DFT results

[r2SCAN with hybrid band edges] amorphous Ca0.8La0.2O1.1–Si interface (remark: a learned potential made the glass; this method failed its lab check): conduction-band edge of the insulator above that of the semiconductor = 1.241 eV, valence-band edge of the semiconductor above that of the insulator = 2.318 eV
[r2SCAN with HSE06 band edges] Hf5Sn3/3C-SiC(001) metal-semiconductor junction (remark: this method failed its lab check): electron Schottky barrier = 0.45 eV, hole Schottky barrier = 1.77 eV
[r2SCAN with HSE06 band edges] V/AlGaAs2(110) metal-semiconductor junction (remark: this method failed a lab check: a barrier's change between two contacts on one III–V crystal; this method failed a lab check: a barrier's change between two nitrides or other such compounds on Si or Ge): electron Schottky barrier = 0.66 eV, hole Schottky barrier = 1.08 eV
[r2SCAN with HSE06 band edges] Sc/Ge(001) metal-semiconductor junction: electron Schottky barrier = 0.04 eV, hole Schottky barrier = 0.61 eV
[r2SCAN+rVV10 with HSE06 band edges] Pd2Si(10-10)/Li2S(110) Schottky contact (remark: this method failed a lab check: a barrier's change between two metals on one substrate): electron Schottky barrier = 1.75 eV, hole Schottky barrier = 2.58 eV
[r2SCAN with HSE06 band edges] TaPd2/4H-SiC(000-1) metal-semiconductor junction (remark: this method failed its lab check): electron Schottky barrier = 1.24 eV, hole Schottky barrier = 1.90 eV
[r2SCAN+rVV10 with HSE06 band edges] Pt(111) on LaInO3(100) (orthorhombic perovskite structure): electron Schottky barrier = 2.36 eV
[r2SCAN+rVV10 with HSE06 band edges] Ta2Ni(101)/La2SiO5(10-1) Schottky contact (remark: this method failed a lab check: a barrier's change between two metals on one substrate): electron Schottky barrier = 1.92 eV, hole Schottky barrier = 4.32 eV